Task: estimate the r2SCAN+U result for IrNiBiO$_{6}$ in P4$_{2}$nm.
Answer: mean Bader charge (Bi) 2.50 e, mean Bader charge (Ni) 1.42 e, mean Bader charge (Ir) 2.16 e and mean Bader charge (O) -1.01 e